Simulation summary

crystal & symmetry & theory & result \\
\hline
CsK3Te2 & P-4m2 & TASK & effective mass of electrons 0.39 m0 \\
WMo2STe3Se2 & Cm & r²SCAN+rVV10 & hole conductivity effective mass (directional harmonic mean) 1.203 m0; highest Γ-point phonon frequency of the simulation cell 376.0 1/cm; enthalpy of mixing ΔH$_{mix}$ from the Cm end members WMo$_{2}$SSe$_{5}$ and WMo$_{2}$STe$_{5}$ 8.474 meV atom⁻¹ \\